DFT results

barium zirconium sulfide (BaZrS3) [#9] by r2SCAN+rVV10 => E_f -2.10 eV per atom
MgCoSn2V3(PO4)6 [#1] by r2SCAN+U => E_f -2.39 eV per atom
Sr3Pd3Al2 [Pnma] by r2SCAN => E_f -0.68 eV per atom
C10H8O5 [#2] by r2SCAN+rVV10 => E_f -0.41 eV per atom
FrF3 [P212121] by r2SCAN => E_f -1.53 eV per atom
Ba3PuTi2O9 [#164] by r2SCAN+U => E_f -3.39 eV per atom
C4H4CuIN2S [#2] by r2SCAN+rVV10 => E_f -0.05 eV per atom
LaPd2P [Cmcm] by r2SCAN => E_f -1.03 eV per atom